Calculated properties

With r²SCAN, we obtain for a free-standing [110] nanowire (d = 0.48 nm) of dimolybdenum nitride (space group #141) (9 atoms/cell, cell formula Mo₆N₃) (remark: partly reconstructed from the ideal cut; magnetic here, unlike the bulk, perhaps spuriously; functionals differ widely on its moments; another spin state competes) a broadened density of states at the Fermi level (EF in the band gap) of 0.0068 states/(eV atom).
Calculations on randomly distributed substitutional Re on Ru sites in ruthenium (space group #194) (concentration of 6.2 per 100 host sites) with PBEsol yield an electronic density of states at the Fermi energy, N(EF) of 0.82 states/(eV atom).
Calculations on a free-standing [001] nanowire (d = 0.43 nm) of palladium monosilicide (space group #62) (6 atoms/cell, cell formula Pd₃Si₃) with RPBE on rescaled r2SCAN geometries (remark: partly reconstructed from the ideal cut) yield a broadened density of states at the Fermi level (EF in the band gap) of 0.0001 states/(eV atom).
Calculations on randomly distributed substitutional Pt on Rh sites in rhodium (space group #225) (concentration of 25.0 per 100 host sites) with r2SCAN on PBEsol geometries yield an electronic density of states at the Fermi energy, N(EF) of 1.4 states/(eV atom).
With PBEsol, we obtain for randomly distributed substitutional Rh on Si sites in rhodium silicide (space group #62) (concentration 24% on the silicon sublattice, 12.0 per 100 sites overall) (remark: the lattice partly rebuilt itself on relaxing; a cell changed shape, which a film might not allow; not fully relaxed) an electronic density of states at the Fermi energy, N(EF) of 0.59 states/(eV atom).
With PBEsol + non-self-consistent spin-orbit coupling on rescaled r2SCAN geometries, we obtain for a free-standing [0001] nanowire (d = 0.48 nm) of niobium disilicide (space group #180) (8 atoms/cell, cell formula Nb₃Si₅) (remark: partly reconstructed from the ideal cut) an electronic density of states at the Fermi energy, N(EF) of 0.314 states/(eV atom).
With PBEsol, we obtain for a free-standing [111] nanowire (d = 0.47 nm) of nickel (space group #225) (periodic cell containing 10 atoms) (remark: a lower magnetic state may have been missed) an electronic density of states at the Fermi energy, N(EF) of 1.58 states/(eV atom).
Calculations on randomly distributed substitutional Pd on W sites in tungsten (space group #229) (concentration of 12.0 per 100 host sites) with r2SCAN on PBEsol geometries yield an electronic density of states at the Fermi energy, N(EF) of 0.59 states/(eV atom).
Calculations on randomly distributed substitutional Ti on Al sites in copper dialuminide (space group #140) (concentration 9% on the aluminum sublattice, 6.2 per 100 sites overall) with r2SCAN on PBEsol geometries yield an electronic density of states at the Fermi energy, N(EF) of 0.38 states/(eV atom).
Calculations on randomly distributed substitutional C on Ni sites in Al₃Ni₂ (space group #164) (concentration 15% on the nickel sublattice, 6.0 per 100 sites overall) with LDA on PBEsol geometries (remark: many defects may have changed form on relaxing; a cell changed shape, which a film might not allow) yield an electronic density of states at the Fermi energy, N(EF) of 0.30 states/(eV atom).
With LDA on PBEsol geometries, we obtain for site-exchange disorder in Al₃Cu₂ (space group #164) (long-range order parameter S = 0.00, with 1 fully ordered and 0 fully disordered) (remark: the lattice partly rebuilt itself on relaxing; a cell changed shape, which a film might not allow; not fully relaxed) an electronic density of states at the Fermi energy, N(EF) of 0.31 states/(eV atom) and an energy per atom relative to the perfect crystal of 0.128 eV/atom.
With PBEsol on rescaled r2SCAN geometries, we obtain for a self-supporting film (orientation (001), thickness 1.07 nm) of titanium disilicide (space group #63) (number of atomic layers N = 6) an electronic density of states at the Fermi energy, N(EF) of 0.301 states/(eV atom).
Calculations on a free-standing [110] nanowire (d = 0.77 nm) of Al₃Os₂ (space group #139) (15 atoms/cell, cell formula Al₉Os₆) with PBEsol on rescaled r2SCAN geometries yield an electronic density of states at the Fermi energy, N(EF) of 0.939 states/(eV atom).
Calculations on a free-standing [110] nanowire (d = 0.59 nm) of tantalum nitride (space group #225) (8 atoms/cell, cell formula Ta₄N₄) with PBEsol on rescaled r2SCAN geometries yield an electronic density of states at the Fermi energy, N(EF) of 0.189 states/(eV atom).
Calculations on randomly placed Ru atoms on Ir sites in Ir (space group Fm-3m) (12.0 per 100 lattice sites) with PBEsol yield an electronic density of states at the Fermi energy, N(EF) of 0.89 states/(eV atom).
With PBEsol, we obtain for randomly distributed substitutional Re on Ta sites in tantalum (space group #229) (concentration of 3.0 per 100 host sites) an electronic density of states at the Fermi energy, N(EF) of 1.2 states/(eV atom).
Calculations on a free-standing [110] nanowire (d = 0.6 nm) of hafnium nitride (space group #225) (8 atoms/cell, cell formula Hf₄N₄) with r²SCAN (remark: magnetic here, unlike the bulk, perhaps spuriously; another spin state competes) yield an electronic density of states at the Fermi energy, N(EF) of 0.112 states/(eV atom).
Calculations on a free-standing 0.45 nm diameter [100] nanowire of Ta2Si (space group I4/mcm) (6 atoms per repeat, as Ta4Si2) with PBEsol + non-self-consistent spin-orbit coupling on rescaled r2SCAN geometries yield an electronic density of states at the Fermi energy, N(EF) of 1.04 states/(eV atom).
With r²SCAN, we obtain for a free-standing 0.79 nm diameter [010] nanowire of Ru2Si (space group Pnma) (15 atoms per repeat, as Ru10Si5) (remark: magnetic here, unlike the bulk, perhaps spuriously; functionals differ widely on its moments) an electronic density of states at the Fermi energy, N(EF) of 0.645 states/(eV atom).
With RPBE on rescaled r2SCAN geometries, we obtain for a free-standing 0.46 nm diameter [100] nanowire of Nb (space group Im-3m) (3 atoms per repeat) (remark: functionals differ widely on its moments) an electronic density of states at the Fermi energy, N(EF) of 1.36 states/(eV atom).
Calculations on randomly distributed C interstitials in cobalt disilicide (space group #225) (2.9 per 100 lattice sites, begun near sites of Co, with those atoms pushed between the sites instead) with PBEsol yield an electronic density of states at the Fermi energy, N(EF) of 0.25 states/(eV atom).
Calculations on randomly placed Cu atoms on Al sites in Al3Sc (space group Pm-3m) (2.9 per 100 lattice sites, or 4% of the Al sites) with PBEsol yield an electronic density of states at the Fermi energy, N(EF) of 0.32 states/(eV atom).